Simulation summary

Q: What does GGA-PBE give for Y2ScInN4 in R3m (-3.6% biaxial strain in the (0001) plane)?
A: The hole eff. mass (directional harmonic avg.) is 0.431 m_e, the E_strain is 44.91 meV atom⁻¹ and the direction-averaged in-plane stress σ_ip (positive for tension) is -15.52 GPa.